Simulation summary

Cs4Ce3PuSe8 [R-3m, rhombohedral] by r2SCAN+rVV10 => net magnetic moment 0.38 μB/atom